crystal & case & theory & remark & result \\
\hline
amorphous form of Ga$_{2}$O$_{3}$ & O atom (bonded to 3 Ga at 1.90 to 1.92 Å), defect-free, quenched sample 7 & HSE06 on r²SCAN geometries & such values missed their lab check; a learned potential made the glass & quadrupole coupling C_Q of ¹⁷O 5.68 MHz \\
amorphous indium-zinc oxide (2:1 In:Zn) & O atom (bonded to 3 In and 1 Zn; 3.31 Å from the defect) at an O vacancy with one H 2.5 Å away (charge -1; as H on metal; the missing O was bonded to 4 In; the metals nearest to the vacant site are In at 1.6 Å, In at 1.9 Å, In at 2.4 Å, In at 2.6 Å and Zn at 3.6 Å) & LAK on r²SCAN geometries & such values missed their lab check; a learned potential made the glass; it may ionize in a larger cell; metals trap two of the electrons, and in HSE06 such forms are almost never as stable as charge +1 & quadrupole coupling C_Q of ¹⁷O 1.74 MHz \\
amorphous indium-zinc oxide (1:2 In:Zn) & O atom (bonded to 2 In and 2 Zn; 2.84 Å from the defect) at an O vacancy holding two H (charge +2; as one H on metal and a hydroxyl; the missing O was bonded to 2 In and 1 Zn; nearest metals Zn at 1.9 Å, In at 2.0 Å, In at 2.0 Å, In at 3.2 Å and Zn at 3.9 Å) & r²SCAN & such values missed their lab check; a learned potential made the glass & quadrupole coupling C_Q of ¹⁷O -3.56 MHz; field-gradient asymmetry η 0.71 \\
amorphous In-Ga-Zn oxide (In:Ga:Zn = 3:1:1) & O atom (bonded to 1 In and 2 Ga; 3.18 Å from the defect) at an O vacancy holding one H (charge +1; as H on metal; the missing O was bonded to 1 In and 2 Ga; nearest metals Ga at 1.9 Å, Ga at 2.2 Å, In at 2.8 Å, In at 3.4 Å and In at 3.5 Å) & LAK on r²SCAN geometries & such values missed their lab check; a learned potential made the glass & quadrupole coupling C_Q of ¹⁷O 5.33 MHz \\